Calculated properties

At the PBEsol0+SOC level, rhombohedral ScAsO<sub>3</sub> (R3m, No. 160) (remark: without LO-TO splitting) shows a highest-frequency Γ mode without LO–TO splitting of 777 1/cm.

According to PET-MAD-S 1.6 (machine-learned potential), tetragonal Pb<sub>4</sub>HgS<sub>5</sub> (I4/mmm, No. 139) (remark: without LO-TO splitting) has a highest-frequency Γ mode without LO–TO splitting of 290 1/cm.